compound; space group; case; method; remark; result
CH/Cu(111); -; surface cell area 0.9 nm²; RPBE//rev-vdW-DF2; the surface itself rearranges; "average formation energy per adsorbate with respect to CH4 and H2 gases, 6.7 adsorbates/nm² 2.83 eV; average formation energy per adsorbate with respect to CH4 and H2 gases, 10.0 adsorbates/nm² 2.99 eV"
α-quartz germanium(IV) oxide; No. 152; H–vacancy defect pair (H_{i}–V_{O}), charge +1, atom: Ge with 3 O at 1.74 to 1.95 Å and 1 Ge at 2.50 Å, 1.3 Å from the defect; r2SCAN ΔSCF; such values missed their lab check; "binding-energy shift of the Ge 2p photoemission peak from its position in the defect-free material 0.84 eV; initial-state component of the germanium 2p XPS chemical shift, referenced to the defect-free host 1.28 eV; final-state term of the Ge 2p CLS (referenced to the defect-free bulk) -0.44 eV"
gaseous PCl(OEt); -; name: chloro(ethoxo)phosphorus; ωB97M-V//ωB97X-D3(BJ); not checked against measurements; adiabatic ionisation energy 7.24 eV
a-SiO2 with a surface Si-CH3 concentration of 4.1 × 10¹⁴ cm⁻²; -; etch step (*O)2Si(CH3)2 + H2O(g) → (*O)Si(CH3)2(OH) + *OH (H2O breaking the Si-O back bond), site: Si, initial bonds: O 1.64 Å, O 1.65 Å, C 1.84 Å, C 1.85 Å, bond broken: 1.64 Å, cell area: 1.45 nm²; r2SCAN+rVV10; "one patch of a glass that a learned potential made; one site of one small amorphous model; charges from the smooth valence density"; "net Bader charge on the Si atom involved in the reaction at the transition state 3.01 e; net Bader charge on the H atom involved in the reaction at the transition state 0.71 e"
dissociation step *Ir(CH2CHCH2)(CO)3 → *Ir(CH2CHCH2)(CO)2 + *CO on the (110) facet of IrAl terminated by both Al and Ir; -; -; r2SCAN+rVV10//rev-vdW-DF2; the same calculation in rev-vdW-DF2 missed its lab check; "activation barrier relative to the adsorbed reactant 0.50 eV; saddle-point energy with respect to the gaseous reactant -3.56 eV"
gallium mononitride; No. 186; interstitial F at the ⟨a+c⟩ mixed TD, b = (1/3)⟨11-23⟩, u = [0001], gliding on (1-100), lowest-energy core of those found, linear defect density 1/(10.4 Å); DFT-r2SCAN; "this method missed its lab check in Si; the core shifts or is rebuilt, so it depends on the defects' spacing; may not be converged with the cell's size; the clean core glided as it trapped holes"; "E_b to the dislocation (E_b > 0 attractive), E_F − E_VBM = 0.5 eV 4.63 eV; E_b to the dislocation (E_b > 0 attractive), E_F − E_VBM = 1.99 eV 3.06 eV"
CsCl-type nickel beryllide; -; r2SCAN-relaxed structure; LAK + Boltzmann transport with a constant mean free path; "not checked against measurements; the lattice has imaginary phonons at 295 K in one or more functionals"; "Δρ_⊥/ρ_0 (orbital, averaged over three axes, Bλ = 100 T·nm) 0.69 %; Δρ_⊥/ρ_0 (orbital, averaged over three axes, Bλ = 1000 T·nm) 23 %; three-axis-averaged longitudinal orbital magnetoresistance at Bλ = 100 T·nm 0.074 %; three-axis-averaged longitudinal orbital magnetoresistance at Bλ = 1000 T·nm 1.9 %"
F⁻-assisted aqueous reaction Si(OH)3-NHSiH3 + H2O (Si–N cleavage, silicon nitride cluster model); -; 1 M etchant, +3 explicit H2O, direct reaction, no adduct formed; ωB97M-V/SMD//B3LYP-D4; "this method missed its lab check; ωB97M-V's Si-N barriers are far below those from measured etch rates"; "gas-phase electronic term ΔE‡_gas of the Gibbs energy of activation at 25 °C -22.6 kJ mol⁻¹; implicit solvation term in ΔG‡ (25 °C) 41.8 kJ mol⁻¹; ΔZPVE term in ΔG‡ (25 °C) 2.7 kJ mol⁻¹; thermal enthalpy term in the activation free energy at 25 °C -0.9 kJ mol⁻¹; ΔG‡ − ΔH‡ at 25 °C (entropic term, −TΔS‡) 54.0 kJ mol⁻¹"
amorphous InGaZnO4 (cooled at 270 K/ps); -; "O atom (bonded to 3 In and 1 Ga; 2.78 Å from the defect) at interstitial H (charge -1; as H on metal; nearest metals Zn at 1.7 Å, In at 1.9 Å, Zn at 2.6 Å, Ga at 2.8 Å and Ga at 3.0 Å)"; DFT-r2SCAN; "not checked against measurements; a learned potential made the glass; usually not the lowest form at this charge; without the cell's charged background, about 0.2 eV higher per unit of positive charge; with the core hole its sign may differ"; "O 1s binding energy shift in the initial-state approximation, relative to the O mean in the pristine film -0.15 eV; initial-state contribution to the O 1s binding energy shift, referenced to the same atom with no defect present -0.22 eV"
freestanding (100)-oriented cubic fluorite CeO2 (Fm-3m) film 7 cation layers thick; -; bare surfaces; r2SCAN+rVV10; not checked against measurements; "mean bond length in cation plane 1 from each surface, averaged over both sides 2.246 angstrom; mean bond length in cation plane 2 from each surface, averaged over both sides 2.337 angstrom; mean bond length in cation plane 3 from each surface, averaged over both sides 2.347 angstrom; mean bond length in cation plane 4 from each surface, averaged over both sides 2.348 angstrom"
hexagonal lanthanum sesquioxide; -; La vacancy, most stable geometry for each charge state; DFT-r2SCAN; not checked against measurements; "relaxation volume in charge state -3 with the Fermi level at the valence band maximum 8.8 Å3; relaxation volume in charge state -3 with the Fermi level at the conduction band minimum 7.9 Å3; change in formation energy per unit tensile biaxial strain in the (001) plane for charge state -3 with the Fermi level at the valence band maximum -212 meV/%; minimum ∂E_form/∂ε over orientations, uniaxial tension along [100] with lateral relaxation, charge state -3, Fermi level at E_v -41 meV/%; max ∂E_form/∂ε for [100] uniaxial stress, tension positive, maximum taken over orientations, charge state q = -3, ε_F = VBM -41 meV/%"
amorphous Al2O3 layer between (001)-oriented TaN electrodes with an additional 4.8 oxygen atoms per square nanometre; -; "O atom (bonded to 3 Al at 1.81 to 1.86 Å; 5.1 Å into the amorphous Al2O3 from the electrode's outer plane) in a stack"; r2SCAN ΔSCF; "atoms' shifts narrowly missed their lab check; one small model of the interface; the stack has a lower, rebuilt form; the shift's zero is unsure by a few tenths of an eV"; core-level shift (CLS) of O 1s from its mean binding energy in amorphous Al2O3 between 3 and 5.5 Å from the metal 0.15 eV